{"formula": "TiN(100) (clean surface)", "case": "reaction Mo(PhEt)2 → Mo(PhEt)* + PhEt* (Mo(PhEt)2 = bis(ethylbenzene)molybdenum) at a full inhibitor layer of acetic acid (bound by AcOH → C2H3O2* + ½ H2; 5.6 per nm²), less one molecule per cell,, in-plane cell area 1.78 nm²", "xc": "rev-vdW-DF2//r²SCAN+rVV10", "remark": "not checked against measurements; a spectator ligand has slipped on or left its metal; from a constrained structure, not a true saddle", "energy of the transition state with respect to the separated reactants [eV]": 2.08, "reaction barrier from the adsorbed state [eV]": 2.92, "ΔETS = ETS(with inhibitor) − ETS(without inhibitor), best site on each surface [eV]": 1.87}
{"formula": "Ru (0001), bare", "case": "reaction MoO2Cl2 → MoOCl* + O* + Cl* (in which further bonds part too), in-plane cell area 1.01 nm²", "xc": "rev-vdW-DF2//r²SCAN+rVV10", "remark": "r2SCAN+rVV10 missed its lab check on barriers; a higher saddle may lie on the way; the saddle may be that of another motion", "energy of the transition state with respect to the separated reactants [eV]": -2.52}
{"formula": "amorphous Si3N4 with 4.3 NH2 and 4.3 NH per nm²", "case": "reaction [C5H7O2]* + Mo(CO)6 → [C5H7O2]Mo(CO)5* + CO at a full inhibitor layer of acetylacetone (enol) (bound by Hacac + NH2* → C5H7O2* + NH3; 3.4 per nm²), less one molecule per cell,, 1.16 nm² cell", "xc": "ωB97M-V//r²SCAN+rVV10", "remark": "not checked against measurements; an unconfirmed saddle; its edge-sharing tetrahedra may be unusually reactive; one patch of a glass that a learned potential made; the slab has a lower form", "energy of the transition state with respect to the separated reactants [eV]": 0.64, "reaction barrier from the adsorbed state [eV]": 1.36}
{"formula": "methylated amorphous SiO2 (a model of SiOCH), with 2.8 Si-CH3 and 1.4 OH per nm²", "case": "reaction O-H* + Ru(tmm)(CO)3 → O-Ru(CO)3(tmm·H)* (Ru(tmm)(CO)3 = tricarbonyl(trimethylenemethane)ruthenium) at a full inhibitor layer of HCOOH (bound by HCOOH + OH* → CHO2* + H2O; 1.4 per nm²), less one molecule per cell,, 1.45 nm² cell", "xc": "rev-vdW-DF2//r²SCAN+rVV10", "remark": "not checked against measurements; one patch of a glass that a learned potential made; the slab may have a lower form", "energy of the transition state with respect to the separated reactants [eV]": 2.09, "reaction barrier from the adsorbed state [eV]": 2.53, "ΔETS = ETS(with inhibitor) − ETS(without inhibitor), best site on each surface [eV]": 1.62, "energy change of reaction from isolated reactants to adsorbed products [eV]": 1.17}
{"formula": "W (110), bare", "case": "reaction [S]* + SiH(NMe2)3 → NMe2* + [S]SiH(NMe2)2* (SiH(NMe2)3 = tris(dimethylamino)silane) at a full inhibitor layer of butanethiol (bound by BuSH → C4H9* + S* + ½ H2; 2.7 per nm²), in-plane cell area 1.48 nm²", "xc": "optB88-vdW//r²SCAN+rVV10", "remark": "not checked against measurements; an unconfirmed saddle", "energy of the transition state with respect to the separated reactants [eV]": 1.81, "reaction barrier from the adsorbed state [eV]": 2.90}
{"formula": "amorphous HfO2 with 6.7 OH/nm²", "case": "reaction [C5H7O2]* + Ru(EtCp)2 → EtCp* + [C5H7O2]Ru(EtCp)* (Ru(EtCp)2 = bis(ethylcyclopentadienyl)ruthenium) at a full inhibitor layer of acetylacetone (enol) (bound by Hacac + OH* → C5H7O2* + H2O; 3.3 per nm²), less one molecule per cell,, in-plane cell area 1.19 nm²", "xc": "rev-vdW-DF2//r²SCAN+rVV10", "remark": "not checked against measurements; from a constrained structure, not a true saddle; one patch of a glass that a learned potential made", "energy of the transition state with respect to the separated reactants [eV]": 4.35}
{"formula": "amorphous Al2O3 with 7.2 OH/nm²", "case": "reaction O-H* + Mo(PhEt)2 → O-Mo(PhEt)(PhEt·H)* (Mo(PhEt)2 = bis(ethylbenzene)molybdenum) at a full inhibitor layer of ethanol (bound by EtOH + OH* → C2H5O* + H2O; 5.4 per nm²), in-plane cell area 1.11 nm²", "xc": "rev-vdW-DF2//r²SCAN+rVV10", "remark": "not checked against measurements; a spectator ligand has slipped on or left its metal; from a constrained structure, not a true saddle; one patch of a glass that a learned potential made; the slab has a lower form", "energy of the transition state with respect to the separated reactants [eV]": 2.96, "ΔETS = ETS(with inhibitor) − ETS(without inhibitor), best site on each surface [eV]": 2.50}
{"formula": "Si27C18O45H54 model of porous organosilicate glass (SiCOH) with two methyls for every three silicon atoms", "case": "reaction Si-CH3 + NH3 → Si-NH2 + CH4 of one molecule with one Si-CH3 bond, site selected as typical, Si–C distance 1.84 Å, first shell of 3 O and 1 C for the attacked Si, 3 H and 1 Si for the leaving C, Si–C–neighbor angles 109°, 111°, 112°", "xc": "rev-vdW-DF2 on r²SCAN+rVV10 geometries", "remark": "barely checked against measurements; the glass is a bond-switching model; probably about 0.2 eV too low, to judge by coupled cluster on molecules", "ETS (vs. free gas + empty glass) [eV]": 2.17, "ETS − E(lowest state of the molecule beside the bond) [eV]": 2.53}